Calculated properties

Task: estimate the r2SCAN+rVV10 result for charge-compensated Ca-doped tetragonal Hf0.25Zr0.75O2 (P42/nmc) with Ca on 6.25% of cation sites and vacancies on 3.12% of O sites (fully relaxed, single Zr23Hf7Ca2O62 SQS) (remark: not checked against measurements; the tetragonal cell is distorted, and is tetragonal only on average).
Answer: Hill bulk modulus 199 GPa and Hill shear modulus 78 GPa

Q: What does r2SCAN+rVV10 give for the band of the bend of OH bonded to three Al (the lower in wavenumber of 2 such; one mode per cell) at the reacting site after the step O-SiMe3* + Al2Me6 → O-Al2Me5* + SiMe4 (earlier: SiMe3(NMe2) binds at O-H and loses NMe2 as HNMe2) on OH-terminated α-Al2O3(0001) with 15.3 bridging OH nm⁻² (slab model with a cell area of 1.4 nm²) (remark: not checked against measurements; the product may have lower forms; less sure, as it couples to atoms that were held)?
A: The infrared intensity (per cell, field normal to the surface) is 43 km/mol.

Task: estimate the DFT (r2SCAN) result for Fe on Ga's site next to a vacancy of N in wurtzite GaN in P63mc (net spin 5 μB at charge +3 and 4 μB at charge +2, in a metastable form at charge +3) (remark: one charge would lose its carrier to a band; such barriers missed their lab check, and real ones can be far lower).
Answer: classical capture barrier from the configuration-coordinate curves (hole capture at charge +2) 0.64 eV

Task: estimate the DD-PBE0 on HSE06 geometries result for interstitial Ir in 4H-carborundum (4H polytype, charge +2, spin 1/2, about Cs symmetry, nucleus: Ir with 6 C at 2.17 to 2.36 Å and 5 Si at 2.18 to 2.63 Å, part of the defect and with the most spin) (remark: this charge is never the stable one; sensitive to the k-mesh).
Answer: net spin on the atom (in its Voronoi cell) 0.439 electrons

Q: What does rev-vdW-DF2 give for an isolated Pb adatom on the bare InP(110) surface (remark: the same calculation in r2SCAN+rVV10 missed its lab check on metal adatoms)?
A: The adsorption energy from the free atom (negative if bound) is -2.674 eV.

Q: What does HSE06 ΔSCF on r2SCAN+rVV10 geometries give for a surface O atom (bonded to 2 Cu, and to Si of the adsorbate; 0.8 Å above the adsorbate-free surface's top heavy atom) beside reacted trisilylamine (split into H8NSi3 (on Cu and O) and H (on Cu)) on bare Cu2O(111) (coverage 0.81 per nm²) (remark: its lab check passed, but had no case like this; another termination may be more stable; the surface is metastable, as it has a lower form; other products may be lower)?
A: The core-level O 1s binding energy (from the vacuum level of the adsorbate-free surface, calibrated to one measured line) is 536.68 eV and the core-level O 1s binding-energy shift (relative to the substrate's own line) is 1.01 eV.

Task: estimate the transition-state theory with Eckart tunneling on r2SCAN-D4//ωB97X-D3(BJ) result for the gas-phase reaction W(CH3)6 + N2H4 → W(NH2NH)(CH3)5 + CH4 (remark: the same calculation in ωB97M-V missed its lab check on rates).
Answer: log10 of the rate constant in cm³ molecule⁻¹ s⁻¹ (100 °C, high-pressure limit) -23.3, log10 of the rate constant in cm³ molecule⁻¹ s⁻¹ (200 °C, high-pressure limit) -21.9, log10 of the rate constant in cm³ molecule⁻¹ s⁻¹ (300 °C, high-pressure limit) -20.9 and log10 of the rate constant in cm³ molecule⁻¹ s⁻¹ (400 °C, high-pressure limit) -20.1

Task: estimate the harmonic transition-state theory on r2SCAN+rVV10//rev-vdW-DF2 result for the reaction Al(dmap)I* → AlI* + dmap* on Al/Cu-terminated θ-CuAl2(101) (dmap: 1-dimethylamino-2-propoxide) (remark: the same calculation in rev-vdW-DF2 missed its lab check on barriers).
Answer: log10 of the forward rate constant in s⁻¹ (200 °C) -3.5, log10 of the forward rate constant in s⁻¹ (300 °C) -0.5, log10 of the forward rate constant in s⁻¹ (400 °C) 1.6 and log10 of the backward rate constant in s⁻¹ (300 °C, per site at unit coverages) 5.4

Task: estimate the transition-state theory with Eckart tunneling on r2SCAN-D4//ωB97X-D3(BJ) result for the gas-phase reaction HfCp2Cl2 + Si(OSiH3)3 → HfCp2Cl + SiCl(OSiH3)3 (second reactant: a molecular model of an E′ centre, which is a threefold Si with an unpaired electron; surface modeled: silica) (remark: not checked against measurements; strong spin-orbit coupling is left out).
Answer: log10 of the rate constant in cm³ molecule⁻¹ s⁻¹ (100 °C, high-pressure limit) -17.6, log10 of the rate constant in cm³ molecule⁻¹ s⁻¹ (200 °C, high-pressure limit) -17.5, log10 of the rate constant in cm³ molecule⁻¹ s⁻¹ (300 °C, high-pressure limit) -17.4 and log10 of the rate constant in cm³ molecule⁻¹ s⁻¹ (400 °C, high-pressure limit) -17.3

Q: What does HSE06 on r2SCAN geometries give for an O atom (bonded to 3 In; 2.87 Å from the defect) at an O vacancy (charge 0; the missing O was bonded to 3 In; nearest metals In at 1.8 Å, In at 1.9 Å, In at 2.2 Å, Zn at 3.4 Å and Zn at 3.5 Å) in amorphous In-Zn mixed oxide with a molar In-to-Zn ratio of 5:1 (remark: such values missed their lab check; a learned potential made the glass; it may ionize in a larger cell; includes a lasting rearrangement of the glass; the sign means little, as η is near 1)?
A: The quadrupole coupling C_Q of ¹⁷O is 3.04 MHz.

Task: estimate the harmonic transition-state theory on rev-vdW-DF2 result for the reaction Co(CO)3(NO)* → Co(CO)3* + NO* on Si-terminated CoSi2(111) precovered with 5.4 Co per nm² (1.12 nm² cell) (remark: this method missed its lab check on clean surfaces' barriers; an adsorbed state may be short-lived; it may split as it lands; may be too fast, as any rise to the separated fragments isn't counted).
Answer: log10 of the forward rate constant in s⁻¹ (200 °C) 5.4, log10 of the forward rate constant in s⁻¹ (300 °C) 6.8 and log10 of the forward rate constant in s⁻¹ (400 °C) 7.8

Q: What does r2SCAN+rVV10 give for a free-standing (001) slab of polar orthorhombic (Pca21) ZrO2 with 6 cation layers (c-axis polarization, (1×2) surface cell, passivated with 2 OH⁻ at the positive polar face and 2 H⁺ at the negative polar face, 1 Ta on Zr sites plus 1 N on O sites in a 53 Å² cell, dopants in the top cation layer at the positive polar face) (remark: not checked against measurements; includes a lasting rearrangement of the host)?
A: The solution energy (taking up monoclinic TaON and giving off monoclinic ZrO2) is -0.637 eV per Ta.

Task: estimate the DFT (PBEsol) result for the band of the N-H stretch of weakly hydrogen-bonded NH bonded to two Si (one mode per cell) at the reacting site after the step N-HfCl3* + N2H4 → N-HfCl2(NHNH2)* + HCl (earlier: HfCl4 binds at N-H and loses Cl as HCl) on β-Si3N4(0001) functionalized with NH2 at 6.0/nm² and NH at 6.0/nm² (slab model with a cell area of 1.5 nm²) (remark: not checked against measurements; the product may have lower forms).
Answer: infrared intensity (per cell, field normal to the surface) 19 km/mol

Q: What does harmonic transition-state theory on optB88-vdW//rev-vdW-DF2 give for the reaction MoO2(acac)2* → MoO2(acac)* + acac* on Mo(321) (acac: acetylacetonate) (remark: the same calculation in rev-vdW-DF2 missed its lab check on barriers; the barrier may be far too high, as the path may not begin at the reactant's lowest pose; no saddle, as the path falls straight to the products)?
A: The log10 of the forward rate constant in s⁻¹ (200 °C) is 10.0, the log10 of the forward rate constant in s⁻¹ (300 °C) is 10.6, the log10 of the forward rate constant in s⁻¹ (400 °C) is 11.1 and the log10 of the backward rate constant in s⁻¹ (300 °C, per site at unit coverages) is -3.4.

Task: estimate the DD-PBE0 on r2SCAN geometries result for Ir interstitial in a-Ga2O3 (charge state -1, EF at midgap, averaged over the lowest-energy site of each cell) (remark: not checked against measurements; a learned potential made the glass; charge or spin leaves the guest in some cells; an electronic state is unsure; this method may prefer other sites).
Answer: solution energy (against a free Ir atom) -1.42 eV

Q: What does ωB97M-V//r2SCAN+rVV10 give for the reaction O-W(NtBu)2(NMe2)* + OH → O-W(NtBu)2(OH)* + NMe2 (ligand's substitution by a radical; following O-H* + W(NtBu)2(NMe2)2 → O-W(NtBu)2(NMe2)* + HNMe2; the grafted W is bonded to one O of the surface) on α-cristobalite SiO2(101) terminated by 4.9 non-geminal single silanol groups per nm² (1.63 nm² simulation cell) (remark: not checked against measurements; the surface has already gained unpaired spins)?
A: The adsorption energy before reaction (negative if bound) is -1.78 eV.

Task: estimate the PW6B95-D3(BJ)//ωB97X-D3(BJ) result for the post-reaction complex of the gas-phase protolysis PtF5I + HI → PtF4I2 + HF (in the S = 1 spin state) (remark: not checked against measurements; strong spin-orbit coupling is left out).
Answer: enthalpy at 298 K relative to the separated reactants -219.6 kJ/mol

Task: estimate the harmonic transition-state theory on RPBE//rev-vdW-DF2 result for the reaction HCOOH* → CHOH* + O* on Rh(111) precovered with 1.9 (EtCp) per nm² (1.57 nm² cell).
Answer: log10 of the backward rate constant in s⁻¹ (300 °C, per site at unit coverages) 5.2

Task: estimate the RPBE on r2SCAN geometries result for vacancy-mediated migration of Au in tungsten hemicarbide in P-31m, No. 162 (W-site species + V_W pair, chemical-potential range cut off by elemental precipitation or spontaneous vacancies, stability against other compounds not imposed) (remark: the same calculation in r2SCAN missed its lab check; diffusion in real samples may be far faster).
Answer: activation energy of diffusion with equilibrium vacancies (W-rich) 4.03 eV and activation energy of diffusion with equilibrium vacancies (C-rich) 3.98 eV

Q: What does ωB97M-V/SMD//B3LYP-D4 give for the aqueous cleavage of the Si-O bond of Si(OSiH3)2(OH)-OH (a cluster model of SiO2) by HO2⁻ (keeping its O-O bond) (3 further explicit waters, etchant at 1 mol/L, associative path) (remark: this method missed its lab check)?
A: The electronic energy of the product complex relative to the separated reactants is -63.7 kJ/mol.

Task: estimate the PBEsol (partly with r2SCAN force constants) + T-matrix result for H on Se's site in zinc-blende ZnSe in F-43m (charge +1, H relaxed off the site) (remark: not checked against measurements; the defect's scattering is probably a little low; a charged defect's resonance can depend on the cell's size).
Answer: lowest resonant phonon-scattering frequency (sharp or broad, from the scattering phase shifts) 2.2 THz

Task: estimate the LAK on r2SCAN geometries result for an O atom (bonded to 2 In, 1 Ga and 1 Zn; 2.91 Å from the defect) at an O vacancy holding one H (charge -1; as H on metal; the missing O was bonded to 1 In and 2 Zn; nearest metals Zn at 1.7 Å, Zn at 1.9 Å, In at 2.3 Å, Ga at 3.3 Å and Ga at 3.7 Å) in amorphous phase of In-Ga-Zn-O with 1:2:1 cation stoichiometry (remark: such values missed their lab check; a learned potential made the glass; metals trap two of the electrons, and in HSE06 such forms are almost never as stable as charge +1).
Answer: quadrupole coupling C_Q of ¹⁷O 1.80 MHz

Q: What does hybrid DFT (HSE06) give for Pd migration by the interstitial mechanism in HfSiO4 in I41/amd (path: the lowest for long-range travel along one line, charge +2) (remark: not checked against measurements)?
A: The lowest principal value of the saddle's elastic dipole less the ground state's orientation average (positive if it expands the crystal) is -2.8 eV, the middle principal value of the saddle's elastic dipole less the ground state's orientation average (positive if it expands the crystal) is 1.3 eV and the highest principal value of the saddle's elastic dipole less the ground state's orientation average (positive if it expands the crystal) is 2.0 eV.

Task: estimate the PBEsol on rescaled r2SCAN geometries result for a freestanding 1.47-nm-diameter nanowire oriented along the [111] direction of gold in Fm-3m, No. 225 (69-atom repeat unit, axial transport at 300 K) (remark: not checked against measurements).
Answer: ballistic conductance (Fermi level shifted by -0.2 eV) 12.3 G₀ and ballistic conductance (Fermi level shifted by +0.2 eV) 11.2 G₀

Task: estimate the rev-vdW-DF2 result for the reaction NH3* → NH2* + H* on Ir(211) precovered with 14.6 F per nm² (1.09 nm² cell) (remark: not checked against measurements; the layer rearranges into a lower form than its reference; the layer rearranges into a higher form than its reference, and a lower one may exist; the layer has a lower arrangement that the search missed).
Answer: reaction energy (each species adsorbed separately) 1.85 eV

Q: What does DFT (r2SCAN) give for substitutional Rh in elemental silicon (zero net charge, N↑ − N↓ = 1) (remark: rough, as its electronic state depends on the k-points)?
A: The displacement of Rh from the lattice site is 0.11 Å.

Task: estimate the DFT (r2SCAN) result for an O atom (bonded to 2 In and 1 Ga at 1.83 to 2.10 Å) in amorphous In-Ga mixed oxide with a molar In-to-Ga ratio of 1:1 (melt-quench model no. 6, without defects) (remark: such values missed their lab check; a learned potential made the glass).
Answer: quadrupole coupling C_Q of ¹⁷O 4.19 MHz and field-gradient asymmetry η 0.80

Task: estimate the optB88-vdW//rev-vdW-DF2 result for the reaction MoF6(g) + 2 NH3(g) → MoN(s) + 1/2 N2(g) + 6 HF(g) (remark: this method missed its lab check, putting depositions too far uphill).
Answer: electronic reaction energy 2.27 eV, reaction free energy with each gas at 1 bar (200 °C) -0.20 eV, reaction free energy with each gas at 1 bar (300 °C) -0.67 eV and reaction free energy with each gas at 1 bar (400 °C) -1.14 eV

Q: What does DFT (r2SCAN) give for the Fe–vacancy pair moving on the Y sublattice in cubic yttrium sesquioxide in Ia-3, No. 206 (path: the lowest for long-range travel, charge -3) (remark: a rival form or path lies close; the supercell may bias an open shell's anisotropy; not checked against measurements)?
A: The migration barrier at a hydrostatic volume change of -1.5% is 2.259 eV, the migration barrier at a hydrostatic volume change of +1.5% is 2.354 eV, the migration barrier at -2% biaxial strain in the (001) plane in the most favourable orientation is 2.016 eV, the migration barrier at +2% biaxial strain in the (001) plane in the most favourable orientation is 2.220 eV, the migration barrier at -1% strain under uniaxial stress along [110] in the most favourable orientation is 2.254 eV and the migration barrier at +1% strain under uniaxial stress along [110] in the most favourable orientation is 2.276 eV.

Q: What does DFT-LDA give for the layered hexagonal polymorph of Al0.67Sc0.33N (kept unbuckled) containing 4.17% zinc in its cation sublattice and 4.17% oxygen in its anion sublattice (fully relaxed, single Al30Sc16Zn2N46O2 SQS) (remark: not checked against measurements)?
A: The energy relative to the wurtzite phase is 43.1 meV per formula unit.

Task: estimate the B3LYP-D4/C-PCM with no outer waters result for [Pd(SO4)2(H2O)2]²⁻ in aqueous solution (square planar, singlet, ligand bound by 2 sulfuryl O; ligand, in any protonation state: sulfate).
Answer: highest harmonic wavenumber 3763 cm-1

Q: What does hybrid DFT (HSE06) give for interstitial H near the interface of amorphous La2O3 on amorphous SiO2 (2.8 Å into the amorphous La2O3 from interface 1, bonded to 1 La + 1 O at charge +1, bonded to 4 La at charge -1) (remark: one site in one model; a metastable level; the H stays a proton, with its electrons on the stack's own atoms; not converged with the cell's size; its depth differs with its charge; this method missed its lab check; includes rebonding)?
A: The vertical level above valence band of amorphous La2O3 (charge 0 to -1) is 4.89 eV, the relaxation energy after the vertical transition (charge 0 to -1) is 2.54 eV, the vertical level above valence band of amorphous La2O3 (charge -1 to 0) is 0.01 eV, the relaxation energy after the vertical transition (charge -1 to 0) is 2.33 eV and the mass-weighted displacement ΔQ between the charge states (0/-1) is 12.9 amu^½ Å.